Computed values

amorphous In-Ga-Zn oxide (In:Ga:Zn = 1:4:1), Ga atom (neighbours O at 1.87, 1.88, 2.00 and 2.17 Å; H at 1.68 Å; nearest metal Ga at 2.94 Å; 1.68 Å from the defect) at an O vacancy holding one H (charge 0; as H on metal; the missing O was bonded to 1 In, 1 Ga and 1 Zn; nearest metals In at 1.9 Å, Ga at 1.9 Å, Zn at 2.3 Å, Ga at 3.5 Å and Ga at 3.7 Å)
functional: HSE06 on r2SCAN geometries
remark: a learned potential made the glass; it may ionize in a larger cell; this form is never the stable one in HSE06
net s spin on the atom (in its PAW sphere): 0.025 electrons
net p spin on the atom (in its PAW sphere): 0.028 electrons
net d spin on the atom (in its PAW sphere): 0.005 electrons

amorphous oxide with a metal composition of In:Ga:Zn = 5:1:6, O atom (bonded to 1 In and 3 Zn; 2.83 Å from the defect) at an O vacancy with one H 2.5 Å away (charge -1; as H on metal; the missing O was bonded to 2 In and 2 Zn; the metals nearest to the vacant site are In at 1.6 Å, In at 1.9 Å, In at 2.5 Å, Zn at 2.5 Å and Zn at 2.8 Å)
functional: LAK on r2SCAN geometries
remark: such values missed their lab check; a learned potential made the glass; it may ionize in a larger cell; metals trap two of the electrons, and in HSE06 such forms are almost never as stable as charge +1; includes a lasting rearrangement of the glass
quadrupole coupling C_Q of ¹⁷O: 1.44 MHz

hydroxylated (010) face of beta-Ga2O3 bearing 5.8 terminal and 5.8 bridging OH groups per square nanometer, Zn atom (in HOZn; bonded to O, and to 3 O of the surface) of the adsorbed product of the step O-ZnEt* + H2O → O-Zn(OH)* + C2H6 (earlier: ZnEt2 binds at O-H and loses Et as C2H6), surface coverage 0.73 nm⁻²
functional: r2SCAN ΔSCF on r2SCAN+rVV10 geometries
remark: its lab check passed, but had no case like this; its calibration, in a metal, may not carry over; the product may have lower forms
core-level Zn 2p3/2 binding energy (from the vacuum level of the adsorbate-free surface, calibrated to one measured line): 1027.21 eV

amorphous HfO2 on monolayer WS2, Hf atom (bonded to 5 O at 1.99 to 2.18 Å and 1 Hf at 3.56 Å; 2.0 Å from the defect's centre; 5.1 Å into the amorphous HfO2 from the interface) at an O vacancy (charge +1; spin moment 1 μB; 3.2 Å into the amorphous HfO2 from the interface) in a stack
functional: HSE06 ΔSCF on HSE06+D3(BJ) geometries
remark: atoms' shifts narrowly missed their lab check; one small model of the interface; the mean of any spin-split line; the frozen core made Hf's shifts 21% too large in test molecules
core-level Hf 4f binding-energy shift (relative to the mean line inside the amorphous HfO2 without the defect): 0.08 eV

single Ni adatom on monolayer h-BN under 1.5% of biaxial tension
functional: r2SCAN+rVV10
remark: this method missed its lab check on metal adatoms
adsorption energy from the free atom (negative if bound): -0.763 eV

ordered GeSe0.25S0.75 (P-1), carbon incorporated on the germanium sublattice, ordered alloy, 2i site coordinated by 2 S and 1 Se, mean distance 2.47 Å
functional: HSE06
transition level above valence band (+2/+1): 0.31 eV
transition level below conduction band (+2/+1): 1.32 eV
transition level above valence band (+1/0): 0.77 eV
transition level below conduction band (+1/0): 0.86 eV
transition level above valence band (0/-1): 1.05 eV
transition level below conduction band (0/-1): 0.58 eV

near-interface V_O, SiO2 on Si-strained Si0.75Ge0.25(110), d = 2.4 Å from interface 1 into a-SiO2, local coordination 2 × Si
functional: HSE06
remark: one site in one model
net spin moment (charge state +2): 0.00 μB
shortest distance across the vacancy, Si-Si (charge state +2): 5.04 Å

defect complex of an oxygen vacancy and an added hydrogen atom near the a-ZrO2/a-Al2O3 heterointerface, depth in a-ZrO2 = 0.6 Å, relative to interface 1
functional: HISS
remark: one site in one model; shallow levels aren't counted; the passivant doesn't stay bonded at the defect; a nearby site is lower; a lower state of another sort isn't counted; includes a wider rearrangement of the stack; its depth differs with its charge
stable charge with the Fermi level at the VBM of amorphous ZrO2: 3 e
stable charge with the Fermi level at the CBM of amorphous ZrO2: -1 e